crystal & space group & system & functional & remark & result \\
\hline
Li2CuBi & Cmcm & - & r2SCAN & - & electronic density of states near the Fermi level (within about 0.2 eV) 0.028 states/eV per atom \\
Al4N2PSb & Pm & - & PBEsol & - & heat of formation -0.61 eV/atom \\
CoSi & P21/c & - & r2SCAN+SOC & - & V/N 10.5 Å³ per atom \\
NiAgIn & F-43m & - & PBEsol & - & intrinsic resistivity at 300 K 5.6 μΩ-cm \\
ordered K0.2Na0.8Cl & R-3m & - & r2SCAN+SOC & - & V/N 23.7 Å³ per atom \\
ZnHfN2 & I-42d & - & PBEsol & - & bulk modulus B_0 156 GPa \\
MgMoN2 & P63/mmc & ε_[0001] = +2%, uniaxial & PBEsol & - & static dielectric constant 15.8 \\
ordered Mo0.5W1.5Ta & Amm2 & - & r2SCAN & - & V/N 16.4 Å³ per atom \\
Lu2AgSn & Fm-3m & at the lattice parameters of Y2AgSn & HSE06 & - & electronic density of states near the Fermi level (within about 0.2 eV) 0.675 states/eV per atom; average Fermi velocity 5.035 10⁵ m/s \\
SnPb3Se2Te2 & Fmm2 & - & r2SCAN & - & theoretical E_gap 0.28 eV \\
ordered Mg0.5Zn0.5O & R3m & +2% isotropic strain within the (0001) plane & LDA & - & electron band mass 0.24 m_e \\
LuCu4Ga & Cmmm & - & HSE06 & - & theoretical E_gap 0.00 eV \\
WAs2 & P63/mmc & - & HSE06 & - & elastic stiffness constant C44 70.36 GPa; Poisson's ratio (Voigt–Reuss–Hill average) 0.292; speed of sound (longitudinal, polycrystalline) 4.649 km/s; isotropic aggregate V_S 2.518 km/s; Debye temperature Θ_D from the average sound velocity 314.1 K \\
IrPtGe4 & P4/mmm & - & HSE06 & - & heat of formation -0.37 eV/atom \\
CuAlSnSe4 & I-4 & - & r2SCAN & - & lowest optical phonon frequency at Γ (imaginary shown as negative) 67.02 cm^-1; average lattice thermal conductivity at 300 K 4.928 W/m·K; κ_lat ⊥ c at 300 K 4.388 W/m·K; c-axis component of the lattice thermal conductivity tensor at 300 K 6.008 W/m·K; Tr(κ_L)/3 at 300 K with zero isotopic mass variance 5.008 W/m·K \\
LaHCl2 & R3m & - & rVV10 & - & heat of formation -2.02 eV/atom \\
A15 Mo3Si & Pm-3n & - & PET-OMAD-S (machine-learned potential) & - & bulk modulus B_0 248 GPa \\
Be2ZnSSe2 & Cmc21 & - & evGW@r2SCAN & - & theoretical E_gap 4.92 eV \\
In3Al2Sb2As3 & R3m & +1% uniaxial strain along [1-100] & r2SCAN & - & ΔE vs. the undeformed cell 0.661 meV atom⁻¹; uniaxial stress (+ tensile, − compressive) 0.762 GPa \\
L11 PtPd & R-3m & - & r2SCAN & - & theoretical E_gap 0.00 eV \\
MnIr2 & Cmmm & +3.6% uniaxial deformation along [010], cell otherwise fixed & r2SCAN & - & mean NN distance 2.680 Å; longest Ir–X distance (X = first-shell neighbor) 2.809 Å \\
Sc2PbSnO6 & R3 & +1% biaxial strain in the (0001) plane & PBEsol & - & ΔE vs. the undeformed cell 2.357 meV atom⁻¹; ⟨σ_∥⟩ (tension positive) 2.900 GPa \\
MgY3S & Pm-3m & - & HSE06 & - & theoretical E_gap 0.00 eV \\
ZrS2Br2 & C2/m & - & LDA & doubtful: it includes the strain energy of another functional's geometry & heat of formation -1.46 eV/atom \\